Simulation summary

Task: estimate the hybrid DFT (HSE06) result for chalcopyrite zinc tin phosphide in I-42d, tetragonal.
Answer: hole mass (harmonic mean over directions) 0.200 m_e

Task: estimate the DFT (r2SCAN) result for ordered SrGe0.25Si0.75 in Pmm2, orthorhombic.
Answer: density of states within about 0.4 eV of the Fermi level 0.346 states/eV per atom

Task: estimate the hybrid DFT (HSE06) result for ordered HfTa0.5Nb0.5Cr4 in P-4m2, tetragonal (1 + 1 superlattice).
Answer: density of states within about 0.4 eV of the Fermi level 0.406 states/eV per atom

Task: estimate the vdW-DF3-opt1 result for Ir4 V1 W1 in P2/m, monoclinic (1 + 1 superlattice).
Answer: density of states within about 0.4 eV of the Fermi level 0.919 states/eV per atom

Q: What does hybrid DFT (HSE06) give for anti-CdI2-type dititanium oxide?
A: The density of states within about 0.4 eV of the Fermi level is 0.258 states/eV per atom.

Q: What does DFT-LDA give for Sn1 Zr1 in Cmcm, orthorhombic (remark: doubtful: it includes the strain energy of another functional's geometry)?
A: The formation energy is -0.53 eV/atom.

Task: estimate the DFT (PBEsol) result for Co2 Mn1 Mo1 Ni4 in P4/mmm, tetragonal (2 + 2 superlattice).
Answer: net magnetic moment 0.62 μB/atom

Task: estimate the DFT (r2SCAN) result for In4 Ir1 in Fmmm, orthorhombic.
Answer: density of states within about 0.4 eV of the Fermi level 0.561 states/eV per atom

Q: What does MACE-MPA-0 (machine-learned potential) give for CrMoP2 in P-6m2 (2 + 2 superlattice)?
A: The shear modulus (Hill average) is 123.5 GPa, the Young's modulus (Hill average) is 306.6 GPa, the Poisson's ratio (Hill average) is 0.241, the longitudinal speed of sound in a polycrystal is 7.478 km/s, the transverse speed of sound in a polycrystal is 4.366 km/s and the elastic Debye temperature is 606.2 K.

Q: What does SCAN+rVV10 give for As1 Cs1 Zn1 in P63/mmc, hexagonal?
A: The formation energy is -0.52 eV/atom.

Task: estimate the TASK result for Hg2 In1 Li1 S2 Se2 in C2, monoclinic (1 + 1 superlattice).
Answer: mean electron effective mass 0.21 m_e

Q: What does MACE-MPA-0 (machine-learned potential) give for Pd1 Pt1 Sb2 Tm2 in P-4m2, tetragonal (1 + 1 superlattice)?
A: The volume is 23.3 Å³/atom.